Computed values

TiN(111) with a complete NH monolayer at the would-be N positions, surface N atom (bonded to H and 3 Ti; level with the surface's top heavy atom; one of 12 alike)
functional: r2SCAN+rVV10
remark: an idealized termination
N-H bond distance: 1.02 Å
N-Ti bond distance: 2.03 Å

[Ge(C₄H₄O₆)(OH)₃(H₂O)]⁻ anion in water, octahedral, singlet, ligand bound by 1 alcohol O and 1 carboxyl O, protonated at alcohol O and carboxyl O; ligand, in any protonation state: L-tartrate
functional: ωB97M-V/SMD//B3LYP-D4 with 12 explicit outer waters
sum of IAO charges on the outer-shell water molecules: -0.22 e